Simulation summary

Task: estimate the r2SCAN+rVV10 result for InGa2Sb3 (space group Cc).
Answer: number of electrons in occupied 5s states per In atom 1.1, occupied In 5s band centre relative to the VBM -6.02 eV, number of electrons in occupied 5p states per In atom 1.9, number of electrons in occupied 4s states per Ga atom 1.2, occupied Ga 4s band centre relative to the VBM -7.01 eV and number of electrons in occupied 4p states per Ga atom 2.0

Task: estimate the DFT (r2SCAN) result for Sn2In2Ir3 (space group C2/m).
Answer: number of electrons in occupied 5s states per Sn atom 1.4, centre of gravity of the occupied Sn 5s states with respect to the Fermi energy -7.61 eV, number of electrons in occupied 5p states per Sn atom 2.5 and centre of gravity of the occupied Sn 5p states with respect to the Fermi energy -3.69 eV

Task: estimate the DFT (r2SCAN) result for PbRb2Si3O9 (space group P6_3/m).
Answer: number of electrons in occupied 3p states per Si atom 0.9, occupied Si 3p band centre relative to the VBM -4.15 eV, number of electrons in occupied 2p states per O atom 5.1 and occupied O 2p band centre relative to the VBM -2.35 eV

Task: estimate the DFT (r2SCAN) result for KAg2(SeO3)2 (space group P-1).
Answer: number of electrons in occupied 3p states per K atom 6.0, occupied K 3p band centre relative to the VBM -12.42 eV, number of electrons in occupied 4d states per Ag atom 9.7, occupied Ag 4d band centre relative to the VBM -2.39 eV, number of electrons in occupied 4p states per Se atom 2.1 and occupied Se 4p band centre relative to the VBM -5.21 eV

Task: estimate the r2SCAN+U result for Co8YCaBa2O14 (space group P1).
Answer: number of electrons in occupied 5p states per Ba atom 5.9, occupied Ba 5p band centre relative to the VBM -12.05 eV, number of electrons in occupied 4d states per Y atom 1.2, occupied Y 4d band centre relative to the VBM -3.55 eV, number of electrons in occupied 3d states per Co atom 7.1 and occupied Co 3d band centre relative to the VBM -3.48 eV

Task: estimate the r2SCAN+rVV10 result for C10H12I2N2 (space group P-1).
Answer: number of electrons in occupied 2p states per C atom 2.8, occupied C 2p band centre relative to the VBM -5.26 eV, number of electrons in occupied 1s states per H atom 0.6, occupied H 1s band centre relative to the VBM -7.13 eV, number of electrons in occupied 2p states per N atom 3.9 and occupied N 2p band centre relative to the VBM -8.87 eV

Task: estimate the DFT (r2SCAN) result for Zr4IrPd (space group Cmmm).
Answer: number of electrons in occupied 4d states per Zr atom 3.0, centre of gravity of the occupied Zr 4d states with respect to the Fermi energy -1.85 eV, number of electrons in occupied 5d states per Ir atom 8.0, centre of gravity of the occupied Ir 5d states with respect to the Fermi energy -3.18 eV, number of electrons in occupied 4d states per Pd atom 9.2 and centre of gravity of the occupied Pd 4d states with respect to the Fermi energy -3.80 eV

Q: What does r2SCAN+rVV10 give for Bi2PtNaCs (space group Cmcm)?
A: The number of electrons in occupied 6p states per Bi atom is 3.7 and the occupied Bi 6p band centre relative to the VBM is -2.19 eV.

Q: What does DFT (r2SCAN) give for UPdBaO6 (space group P-31c)?
A: The number of electrons in occupied 5p states per Ba atom is 5.9, the occupied Ba 5p band centre relative to the VBM is -10.72 eV, the number of electrons in occupied 4d states per Pd atom is 7.8, the occupied Pd 4d band centre relative to the VBM is -3.94 eV, the number of electrons in occupied 6d states per U atom is 1.7 and the occupied U 6d band centre relative to the VBM is -3.82 eV.

Task: estimate the DFT (r2SCAN) result for Sn2Ag5Ca (space group Immm).
Answer: number of electrons in occupied 4d states per Ag atom 9.8, centre of gravity of the occupied Ag 4d states with respect to the Fermi energy -4.95 eV, number of electrons in occupied 5s states per Sn atom 1.6, centre of gravity of the occupied Sn 5s states with respect to the Fermi energy -7.59 eV, number of electrons in occupied 5p states per Sn atom 3.4 and centre of gravity of the occupied Sn 5p states with respect to the Fermi energy -2.63 eV

Q: What does r2SCAN+rVV10 give for SrCs3Ge2Cl9 (space group P-3m1)?
A: The number of electrons in occupied 5p states per Cs atom is 6.0, the occupied Cs 5p band centre relative to the VBM is -7.95 eV, the number of electrons in occupied 4s states per Ge atom is 1.9, the occupied Ge 4s band centre relative to the VBM is -6.22 eV, the number of electrons in occupied 4p states per Ge atom is 1.5 and the number of electrons in occupied 3p states per Cl atom is 5.6.

Q: What does DFT (r2SCAN) give for VGe2 (vanadium digermanide) (space group P6_222)?
A: The number of electrons in occupied 3d states per V atom is 4.1, the centre of gravity of the occupied V 3d states with respect to the Fermi energy is -1.79 eV, the number of electrons in occupied 4s states per Ge atom is 1.4, the centre of gravity of the occupied Ge 4s states with respect to the Fermi energy is -8.85 eV, the number of electrons in occupied 4p states per Ge atom is 2.7 and the centre of gravity of the occupied Ge 4p states with respect to the Fermi energy is -4.42 eV.

Q: What does DFT (r2SCAN) give for InNi5La12 (space group Immm)?
A: The number of electrons in occupied 5d states per La atom is 2.3, the centre of gravity of the occupied La 5d states with respect to the Fermi energy is -1.50 eV, the number of electrons in occupied 4f states per La atom is 0.2, the centre of gravity of the occupied La 4f states with respect to the Fermi energy is -1.37 eV, the number of electrons in occupied 3d states per Ni atom is 8.8 and the centre of gravity of the occupied Ni 3d states with respect to the Fermi energy is -2.15 eV.

Q: What does r2SCAN+rVV10 give for C18H12Cl2N2O4 (space group P-1)?
A: The number of electrons in occupied 2p states per N atom is 3.0, the occupied N 2p band centre relative to the VBM is -7.08 eV, the number of electrons in occupied 3p states per Cl atom is 5.1 and the occupied Cl 3p band centre relative to the VBM is -3.75 eV.

Task: estimate the DFT (r2SCAN) result for CaLa2Sn9 (space group P4/mmm).
Answer: number of electrons in occupied 5p states per Sn atom 2.5 and centre of gravity of the occupied Sn 5p states with respect to the Fermi energy -2.84 eV

Q: What does DFT (r2SCAN) give for NpBeBaN3 (space group P-1)?
A: The number of electrons in occupied 5p states per Ba atom is 5.9, the occupied Ba 5p band centre relative to the VBM is -12.95 eV, the number of electrons in occupied 6d states per Np atom is 1.8, the occupied Np 6d band centre relative to the VBM is -3.41 eV, the number of electrons in occupied 5f states per Np atom is 3.8 and the occupied Np 5f band centre relative to the VBM is -1.23 eV.

Q: What does DFT (r2SCAN) give for BaMgSn (space group Pnma)?
A: The number of electrons in occupied 5p states per Ba atom is 6.0, the occupied Ba 5p band centre relative to the VBM is -14.15 eV, the number of electrons in occupied 5s states per Sn atom is 1.7, the occupied Sn 5s band centre relative to the VBM is -7.13 eV, the number of electrons in occupied 5p states per Sn atom is 4.4 and the occupied Sn 5p band centre relative to the VBM is -1.70 eV.

Task: estimate the r2SCAN+U result for AlFeCuO4 (space group P2_1).
Answer: number of electrons in occupied 3d states per Cu atom 9.2, occupied Cu 3d band centre relative to the VBM -3.42 eV, number of electrons in occupied 3d states per Fe atom 5.7, occupied Fe 3d band centre relative to the VBM -5.77 eV, number of electrons in occupied 3p states per Al atom 0.6 and occupied Al 3p band centre relative to the VBM -4.72 eV

Q: What does r2SCAN+U give for K3U4O12 (space group R-3m)?
A: The number of electrons in occupied 2p states per O atom is 4.6 and the occupied O 2p band centre relative to the VBM is -2.78 eV.

Task: estimate the r2SCAN+rVV10 result for Al4ZnS7 (space group Pmn2_1).
Answer: number of electrons in occupied 3d states per Zn atom 10, occupied Zn 3d band centre relative to the VBM -6.60 eV, number of electrons in occupied 3p states per Al atom 1.6, number of electrons in occupied 3p states per S atom 4.8 and occupied S 3p band centre relative to the VBM -2.38 eV

Q: What does DFT (r2SCAN) give for Sn2Ga3CoSc3 (space group P-62m)?
A: The number of electrons in occupied 4p states per Ga atom is 2.4, the centre of gravity of the occupied Ga 4p states with respect to the Fermi energy is -3.90 eV, the number of electrons in occupied 5s states per Sn atom is 1.3, the centre of gravity of the occupied Sn 5s states with respect to the Fermi energy is -8.21 eV, the number of electrons in occupied 5p states per Sn atom is 3.1 and the centre of gravity of the occupied Sn 5p states with respect to the Fermi energy is -3.14 eV.

Q: What does DFT (r2SCAN) give for Ta2MnTe4 (space group C2/m)?
A: The number of electrons in occupied 5p states per Te atom is 4.4 and the centre of gravity of the occupied Te 5p states with respect to the Fermi energy is -3.54 eV.

Task: estimate the r2SCAN+rVV10 result for AgSbCl6 (space group C2/m).
Answer: number of electrons in occupied 4d states per Ag atom 9.8, occupied Ag 4d band centre relative to the VBM -2.22 eV, number of electrons in occupied 5s states per Sb atom 1.3, occupied Sb 5s band centre relative to the VBM -11.08 eV, number of electrons in occupied 5p states per Sb atom 2.2 and number of electrons in occupied 3p states per Cl atom 5.4

Q: What does DFT (r2SCAN) give for WGdO4I (space group C2/m)?
A: The number of electrons in occupied 2p states per O atom is 4.8, the occupied O 2p band centre relative to the VBM is -5.21 eV, the number of electrons in occupied 5p states per I atom is 5.4 and the occupied I 5p band centre relative to the VBM is -1.98 eV.

Q: What does r2SCAN+rVV10 give for U3K3GeS8 (space group R-3m)?
A: The number of electrons in occupied 3p states per K atom is 6.0, the centre of gravity of the occupied K 3p states with respect to the Fermi energy is -14.69 eV, the number of electrons in occupied 6d states per U atom is 2.3, the number of electrons in occupied 5f states per U atom is 2.9, the centre of gravity of the occupied U 5f states with respect to the Fermi energy is -0.92 eV and the number of electrons in occupied 4s states per Ge atom is 1.9.

Q: What does r2SCAN+U give for Co4Cu3BiO12 (space group Im-3)?
A: The number of electrons in occupied 3d states per Co atom is 7.1, the occupied Co 3d band centre relative to the VBM is -2.98 eV, the number of electrons in occupied 2p states per O atom is 5.0 and the occupied O 2p band centre relative to the VBM is -3.57 eV.

Q: What does DFT (r2SCAN) give for RbTlH4P2O8 (space group P2_1)?
A: The number of electrons in occupied 4p states per Rb atom is 6.0, the occupied Rb 4p band centre relative to the VBM is -8.21 eV, the number of electrons in occupied 6s states per Tl atom is 1.9, the occupied Tl 6s band centre relative to the VBM is -2.05 eV, the number of electrons in occupied 6p states per Tl atom is 0.4 and the occupied Tl 6p band centre relative to the VBM is -2.74 eV.

Q: What does r2SCAN+U give for In2MnF8 (space group C2/m)?
A: The number of electrons in occupied 3d states per Mn atom is 5.1, the occupied Mn 3d band centre relative to the VBM is -1.81 eV, the number of electrons in occupied 5s states per In atom is 0.4, the occupied In 5s band centre relative to the VBM is -7.08 eV, the number of electrons in occupied 5p states per In atom is 0.5 and the occupied In 5p band centre relative to the VBM is -5.44 eV.

Q: What does DFT (r2SCAN) give for Sn3Pt4MnLa2 (space group P-4m2)?
A: The number of electrons in occupied 5d states per La atom is 2.1, the centre of gravity of the occupied La 5d states with respect to the Fermi energy is -2.41 eV, the number of electrons in occupied 4f states per La atom is 0.2, the centre of gravity of the occupied La 4f states with respect to the Fermi energy is -1.92 eV, the number of electrons in occupied 3d states per Mn atom is 5.4 and the centre of gravity of the occupied Mn 3d states with respect to the Fermi energy is -3.40 eV.

Q: What does DFT (r2SCAN) give for CaBi6O20As4 (space group P-1)?
A: The number of electrons in occupied 4p states per As atom is 1.2, the occupied As 4p band centre relative to the VBM is -4.66 eV, the number of electrons in occupied 2p states per O atom is 5.0 and the occupied O 2p band centre relative to the VBM is -2.38 eV.

Q: What does r2SCAN+rVV10 give for C6H22N4OS3Sn (space group P-1)?
A: The number of electrons in occupied 2p states per N atom is 3.8, the occupied N 2p band centre relative to the VBM is -6.30 eV, the number of electrons in occupied 1s states per H atom is 0.6, the occupied H 1s band centre relative to the VBM is -6.19 eV, the number of electrons in occupied 5s states per Sn atom is 1.2 and the occupied Sn 5s band centre relative to the VBM is -7.74 eV.

Task: estimate the r2SCAN+U result for BaW16O56P4 (space group C2/m).
Answer: number of electrons in occupied 2p states per O atom 4.8 and centre of gravity of the occupied O 2p states with respect to the Fermi energy -5.57 eV